According to an independent-particle absorption spectrum (r2SCAN, shifted to HSE06's gap), NaMg4AlP4 (space group P-3m1) (gap: HSE06, wavelength: 589, thickness: 500) has a computed absorption onset offset E_onset − E_g of 1.22 eV, a n(589 nm) of 3.00 and a birefringence Δn at 589 nm of 0.073.

According to an independent-particle absorption spectrum (r2SCAN+rVV10, shifted to HSE06's gap), Na3TlF6 (space group R3) (gap: HSE06, wavelength: 589, thickness: 500) has a computed absorption onset offset E_onset − E_g of 0.41 eV, a polarization anisotropy of the absorption onset of 0.06 eV, an optical absorption coefficient α at 589 nm of 0.00 per μm, a theoretical maximum solar cell efficiency for a film 500 nm thick of 0.0 %, a n(589 nm) of 1.47 and a birefringence Δn at 589 nm of 0.008.

At the an independent-particle absorption spectrum (r2SCAN, shifted to HSE06's gap) level, NaMgAl(CN2)F4 (space group Pnma) (gap: HSE06, wavelength: 546, thickness: 500) shows a computed absorption onset offset E_onset − E_g of 0.91 eV, a n(546 nm) of 1.58 and a birefringence Δn at 546 nm of 0.370.

According to an independent-particle absorption spectrum (r2SCAN+rVV10, shifted to HSE06's gap), Sr19Sn5Te24 (space group Pm) (gap: HSE06, wavelength: 589, thickness: 500) has a computed absorption onset offset E_onset − E_g of 0.03 eV, a n(589 nm) of 3.50 and a birefringence Δn at 589 nm of 0.807.

At the an independent-particle absorption spectrum (r2SCAN+rVV10, shifted to HSE06's gap) level, NaNbTe2 (space group R3m) (gap: HSE06, wavelength: 1064, thickness: 500) shows a computed absorption onset offset E_onset − E_g of 0.32 eV and a polarization anisotropy of the absorption onset of 0.43 eV.

According to an independent-particle absorption spectrum (r2SCAN+rVV10, shifted to HSE06's gap), Mo2Se3S (space group P3m1) (gap: HSE06, wavelength: 589, thickness: 500) has a computed absorption onset offset E_onset − E_g of 0.65 eV, a polarization anisotropy of the absorption onset of 0.60 eV, an optical absorption coefficient α at 589 nm of 13.62 per μm, a theoretical maximum solar cell efficiency for a film 500 nm thick of 16.6 %, a n(589 nm) of 4.42 and a birefringence Δn at 589 nm of 1.453.

At the an independent-particle absorption spectrum (r2SCAN, shifted to HSE06's gap) level, BaS3 (space group P-421m) (gap: HSE06, wavelength: 589, thickness: 500) shows a computed absorption onset offset E_onset − E_g of 0.12 eV, a n(589 nm) of 2.49 and a birefringence Δn at 589 nm of 0.187.

At the an independent-particle absorption spectrum (r2SCAN, shifted to HSE06's gap) level, InSnF3 (space group P4mm) (gap: HSE06, wavelength: 589, thickness: 500) shows a computed absorption onset offset E_onset − E_g of 0.45 eV, a n(589 nm) of 1.95 and a birefringence Δn at 589 nm of 0.045.